DFT results

O vacancy near the o-Hf₀.₅Zr₀.₅O₂(100)/a-Al₂O₃ interface, layer: amorphous Al₂O₃, distance from interface 2: 3.9 Å, bonded atoms: 3 Al / r²SCAN (remark: one site in one model; a metastable level in HSE06; a nearby site is lower; a lower state of another sort isn't counted; includes a wider rearrangement of the stack; not converged with the cell's size; a lower structure may be missing; the same calculation in HSE06 missed its lab check) / transition level above valence band of orthorhombic Hf0.5Zr0.5O2 (+2/+1): 4.06 eV